DFT results

When NaLi2NbO4 [Pmn21] is calculated with r2SCAN meta-GGA, the shear modulus μ is 25.2 GPa and the E is 66 GPa.

When KZn2Sb2 [I4/mmm] is calculated with r2SCAN+rVV10, the magnetic moment is 0.00 μ_B/atom.

When beryllium sulfate (BeSO4) [Cc] is calculated with DFT (PBE), the calculated lowest direct bandgap is 6.73 eV.

We ran r2SCAN meta-GGA on Heusler Rh2MnSn [Fm-3m] and found that its shear modulus μ is 69 GPa and its E is 185 GPa.

When lutetium hydroxide (Lu(OH)3) [Cc] is calculated with r2SCAN+D4, the magnetic moment is 0.00 μ_B/atom.

When CaTi3Bi4 [Fmmm] is calculated with r2SCAN meta-GGA, the calculated E_gap is 0.00 eV.

We ran PET-MAD, harmonic (on a structure that the potential relaxed and DFT didn't) on CsAgSiCl6 [P-1] and found that its lowest Γ-point optical phonon frequency from a machine-learned potential (negative if imaginary) is 13 1/cm, its highest Γ-point phonon frequency without LO-TO splitting (machine-learning potential) is 625 1/cm, its MLIP-predicted frequency of the softest cell-doubling mode (negative for an unstable mode) is 6 1/cm and its highest phonon wavenumber calculated with a machine-learning force field is 625 1/cm.

When LiSc2Al3 [P-3m1] is calculated with DFT (PBE), the mass per unit volume is 2.67 g/cm3, the energy relative to the most stable decomposition products is 59 meV/atom, the crystal binding energy relative to isolated atoms is 3.69 eV atom⁻¹ and the total DOS at the Fermi energy is 0.48 per eV per atom.

When Ta4OsSi [P4/mcc] (non-spin-polarized) is calculated with DFT (PBE), the mass per unit volume is 15.26 g/cm3, the crystal binding energy relative to isolated atoms is 7.88 eV atom⁻¹ and the total DOS at the Fermi energy is 0.79 per eV per atom.

When Li3MnSb2 [P42/nmc] is calculated with r2SCAN meta-GGA, the mass per unit volume is 4.23 g/cm3, the energy relative to the most stable decomposition products is 47 meV/atom, the crystal binding energy relative to isolated atoms is 2.71 eV atom⁻¹ and the total DOS at the Fermi energy is 0.17 per eV per atom.

We ran DFT (PBE) on Y3Al [Pm-3m] and found that its mean atomic volume is 27.3 Å^3/atom.

We ran r2SCAN+U+rVV10 on FeThI5Br [P1] and found that its formation energy is -1.04 eV atom⁻¹.

We ran HSE06 hybrid DFT on mercuric fluoride (HgF2) [Pnma] and found that its calculated lowest direct bandgap is 2.64 eV.

We ran r2SCAN meta-GGA on LuIr2B2 [I4/mmm] and found that its mean atomic volume is 13.1 Å^3/atom.

We ran DFT (PBE) on Cr6CSb2N [Fm-3m] and found that its magnetic moment is 0.00 μ_B/atom.

We ran r2SCAN+rVV10 on cadmium indium selenide (CdIn2Se4) [I-42m] and found that its magnetic moment is 0.00 μ_B/atom.